tetragonal SrCa2F6 [I4/mmm] by PBEsol (remark: doubtful) -> orientationally averaged effective hole mass (harmonic average) 2.157 m0